Ge(111), with one H on each top Ge atom, after adsorbing 4.8 H per nm², removal of one surface atom as GeH4(g), 1.25 nm² cell by rev-vdW-DF2//r2SCAN+rVV10 (remark: not checked against measurements; a rebuilt layer, which a real surface needn't reach; an upper bound) → lowest-energy removal cost among the sites examined, any ligands taken off the surface 1.10 eV
initially clean Ir(100) after adsorption of 27.2 O atoms per nm², removal of one surface atom as IrO3(g), surface unit cell of 1.18 nm² by r2SCAN+rVV10 (remark: not checked against measurements; a rebuilt layer, which a real surface needn't reach; an upper bound) → lowest-energy removal cost among the sites examined, any ligands taken off the surface 5.96 eV
initially adsorbate-free β-Ga2O3(010) surface in a rearranged configuration, at an adsorbed HCl loading of 10.2/nm², removal of one surface atom as GaCl3(g), surface unit cell of 1.37 nm² by rev-vdW-DF2//r2SCAN+rVV10 (remark: not checked against measurements; a rebuilt layer, which a real surface needn't reach; an upper bound) → lowest-energy removal cost among the sites examined, any ligands taken off the surface 1.12 eV
4H-SiC(000-1), with one H on each top C atom, after adsorbing 12.2 O per nm², removal of one surface atom as Si(g), 0.98 nm² cell by rev-vdW-DF2//r2SCAN+rVV10 (remark: not checked against measurements; a rebuilt layer, which a real surface needn't reach; an upper bound; on the hexagonally stacked one of this polytype's two terraces) → lowest-energy removal cost among the sites examined, any ligands taken off the surface 12.53 eV
initially bare Si(111), with adatoms and rest atoms (2×2), after adsorbing 3.9 HF per nm², removal of one surface atom as SiF4(g), 1.53 nm² cell by r2SCAN+rVV10 (remark: not checked against measurements; a rebuilt layer, which a real surface needn't reach; an upper bound) → lowest-energy removal cost among the sites examined, any ligands taken off the surface 2.25 eV
clean Si0.5Ge0.5(100)-p(2×2) with asymmetric dimers after uptake of 13.1 H/nm², removal of one surface atom as GeH4(g), surface unit cell of 1.23 nm² by rev-vdW-DF2//r2SCAN+rVV10 (remark: not checked against measurements; a rebuilt layer, which a real surface needn't reach; an upper bound; one random arrangement of the alloy) → lowest-energy removal cost among the sites examined, any ligands taken off the surface 0.71 eV
initially clean Rh(111) after adsorption of 24.1 H atoms per nm², removal of one surface atom as RhH(g), surface unit cell of 0.75 nm² by rev-vdW-DF2//r2SCAN+rVV10 (remark: not checked against measurements; a rebuilt layer, which a real surface needn't reach; an upper bound; r2SCAN+rVV10's magnetism here may be an artefact) → lowest-energy removal cost among the sites examined, any ligands taken off the surface 5.32 eV
initially adsorbate-free β-Si3N4(0001) surface in a rearranged configuration, carrying adsorbed Cl at 4.0/nm², removal of one surface atom as SiCl4(g), surface unit cell of 1.50 nm² by HSE06//r2SCAN+rVV10 (remark: not checked against measurements; a rebuilt layer, which a real surface needn't reach; an upper bound) → lowest-energy removal cost among the sites examined, any ligands taken off the surface 7.62 eV
C54-TiSi2(001), restructured from the clean surface, after adsorbing 5.1 F per nm², removal of one surface atom as TiF(g), surface unit cell of 1.57 nm² by r2SCAN+rVV10 (remark: not checked against measurements; a rebuilt layer, which a real surface needn't reach; an upper bound) → lowest-energy removal cost among the sites examined, any ligands taken off the surface 5.75 eV
H-covered rutile SnO2(110) at 3.1 H/nm², starting from the bare surface, removal of one surface atom as H2O(g), surface unit cell of 1.29 nm² by HSE06//r2SCAN+rVV10 (remark: not checked against measurements; a rebuilt layer, which a real surface needn't reach; an upper bound; electrons probably enter the slab's conduction band, so it's sensitive to the cell and method; sensitive to the slab's thickness) → lowest-energy removal cost among the sites examined, any ligands taken off the surface 2.23 eV
(111)-oriented bixbyite Y2O3 with 3.1 oxygen atoms per nm² of its clean surface exchanged for chlorine at 2 Cl per O, removal of one surface atom as YCl3(g), surface unit cell of 1.94 nm² by RPBE//r2SCAN+rVV10 (remark: not checked against measurements; a rebuilt layer, which a real surface needn't reach; an upper bound) → lowest-energy removal cost among the sites examined, any ligands taken off the surface 5.01 eV
H-covered ZrN(100) at a coverage of 28.6 H atoms/nm², starting from the clean surface, removal of one surface atom as NH3(g), surface unit cell of 0.84 nm² by rev-vdW-DF2//r2SCAN+rVV10 (remark: not checked against measurements; a rebuilt layer, which a real surface needn't reach; an upper bound) → lowest-energy removal cost among the sites examined, any ligands taken off the surface 1.96 eV
surface obtained by adsorbing 9.9 HBr per nm² on bare a-Al2O3, removal of one surface atom as AlBr3(g), surface unit cell of 1.11 nm² by rev-vdW-DF2//r2SCAN+rVV10 (remark: not checked against measurements; a rebuilt layer, which a real surface needn't reach; an upper bound; one patch of a glass that a learned potential made) → lowest-energy removal cost among the sites examined, any ligands taken off the surface 1.53 eV
HF-loaded (4.1 per nm²) GaN(10-10) with one F bound to each top Ga and one H bound to each top N, removal of one surface atom as NH3(g), surface unit cell of 0.99 nm² by rev-vdW-DF2//r2SCAN+rVV10 (remark: not checked against measurements; a rebuilt layer, which a real surface needn't reach; an upper bound) → lowest-energy removal cost among the sites examined, any ligands taken off the surface 3.45 eV
initially clean Pd(111) after adsorption of 15.3 F atoms per nm², removal of one surface atom as Pd(g), surface unit cell of 0.79 nm² by RPBE//r2SCAN+rVV10 (remark: not checked against measurements; a rebuilt layer, which a real surface needn't reach; an upper bound; its electronic state is in doubt; r2SCAN+rVV10's magnetism here may be an artefact) → lowest-energy removal cost among the sites examined, any ligands taken off the surface 3.01 eV
initially bare Cu(100), after adsorbing 3.9 F per nm², removal of one surface atom as CuF(g), 1.01 nm² cell by RPBE//r2SCAN+rVV10 (remark: not checked against measurements; an upper bound) → lowest-energy removal cost among the sites examined, any ligands taken off the surface 2.46 eV
Cl-covered GaAs(110) at a coverage of 11.8 Cl atoms/nm², starting from the clean surface, removal of one surface atom as GaCl3(g), surface unit cell of 1.35 nm² by rev-vdW-DF2//r2SCAN+rVV10 (remark: not checked against measurements; a rebuilt layer, which a real surface needn't reach; an upper bound) → lowest-energy removal cost among the sites examined, any ligands taken off the surface 0.84 eV
AlN(0001), with three F for every four top Al atoms, after adsorbing 6.0 HF per nm², removal of one surface atom as NH3(g), 1.00 nm² cell by HSE06//r2SCAN+rVV10 (remark: not checked against measurements; a rebuilt layer, which a real surface needn't reach; an upper bound; the polar slab has an unscreened field) → lowest-energy removal cost among the sites examined, any ligands taken off the surface 2.02 eV
initially clean Au(100) after adsorption of 8.9 F atoms per nm², removal of one surface atom as AuF3(g), surface unit cell of 1.34 nm² by rev-vdW-DF2//r2SCAN+rVV10 (remark: not checked against measurements; a rebuilt layer, which a real surface needn't reach; an upper bound) → lowest-energy removal cost among the sites examined, any ligands taken off the surface 3.14 eV
clean (100) surface of cubic TaN after uptake of 7.8 F atoms/nm², removal of one surface atom as TaF5(g), surface unit cell of 0.77 nm² by r2SCAN+rVV10 (remark: not checked against measurements; an upper bound; r2SCAN+rVV10's magnetism here may be an artefact; the starting surface has a lower form) → lowest-energy removal cost among the sites examined, any ligands taken off the surface 4.65 eV
initially clean Nb(110) after adsorption of 6.5 Br atoms per nm², removal of one surface atom as Nb(g), surface unit cell of 0.92 nm² by RPBE//r2SCAN+rVV10 (remark: not checked against measurements; an upper bound) → lowest-energy removal cost among the sites examined, any ligands taken off the surface 7.53 eV
initially bare MgO(100), after adsorbing 8.5 HBr per nm², removal of one surface atom as H2O(g), 1.41 nm² cell by RPBE//r2SCAN+rVV10 (remark: not checked against measurements; a rebuilt layer, which a real surface needn't reach; an upper bound) → lowest-energy removal cost among the sites examined, any ligands taken off the surface 1.91 eV
initially clean Ta(110) after adsorption of 3.3 O atoms per nm², removal of one surface atom as Ta(g), surface unit cell of 0.92 nm² by RPBE//r2SCAN+rVV10 (remark: not checked against measurements; an upper bound) → lowest-energy removal cost among the sites examined, any ligands taken off the surface 8.70 eV
HF-dosed hydroxylated m-ZrO2(001), 7.5 bridging OH/nm² before dosing and 7.5 HF/nm² adsorbed, removal of one surface atom as H2O(g), surface unit cell of 1.07 nm² by RPBE//r2SCAN+rVV10 (remark: not checked against measurements; a rebuilt layer, which a real surface needn't reach; an upper bound) → lowest-energy removal cost among the sites examined, any ligands taken off the surface 0.19 eV
α-quartz SiO2(0001), first with 9.7 F per nm², then with 2.8 HF per nm² adsorbed on top, removal of one surface atom as H2O(g), surface unit cell of 1.44 nm² by rev-vdW-DF2//r2SCAN+rVV10 (remark: not checked against measurements; a rebuilt layer, which a real surface needn't reach; an upper bound) → lowest-energy removal cost among the sites examined, any ligands taken off the surface 0.66 eV
SrO-terminated, hydroxylated and reconstructed tetragonal SrTiO3(001) surface with two-Sr-bridging OH and lattice OH, after uptake of 3.3 HCl per nm², removal of one surface atom as H2O(g), surface unit cell of 1.21 nm² by r2SCAN+rVV10 (remark: not checked against measurements; a rebuilt layer, which a real surface needn't reach; an upper bound) → lowest-energy removal cost among the sites examined, any ligands taken off the surface 0.87 eV
O/NiSi(010) (coverage 28.3 atoms nm⁻², clean starting surface, Pnma cell with b shortest), removal of one surface atom as SiO(g), surface unit cell of 1.13 nm² by r2SCAN+rVV10 (remark: not checked against measurements; a rebuilt layer, which a real surface needn't reach; an upper bound; r2SCAN+rVV10's magnetism here may be an artefact; the starting surface has a lower form) → lowest-energy removal cost among the sites examined, any ligands taken off the surface 6.96 eV
initially bare Si-Co-Si-trilayer-terminated CoSi2(111) after adsorption of 3.6 S per nm², removal of one surface atom as Co(g), surface unit cell of 1.10 nm² by r2SCAN+rVV10 (remark: not checked against measurements; a rebuilt layer, which a real surface needn't reach; an upper bound) → lowest-energy removal cost among the sites examined, any ligands taken off the surface 5.89 eV
HCl-treated amorphous HfO2 with 6.7 HCl/nm² adsorbed on a surface that started with 6.7 OH/nm², removal of one surface atom as H2O(g), surface unit cell of 1.20 nm² by r2SCAN+rVV10 (remark: not checked against measurements; a rebuilt layer, which a real surface needn't reach; an upper bound; one patch of a glass that a learned potential made) → lowest-energy removal cost among the sites examined, any ligands taken off the surface 1.24 eV
initially clean Ag(111) after adsorption of 6.9 F atoms per nm², removal of one surface atom as Ag(g), surface unit cell of 0.86 nm² by RPBE//r2SCAN+rVV10 (remark: not checked against measurements; an upper bound) → lowest-energy removal cost among the sites examined, any ligands taken off the surface 1.93 eV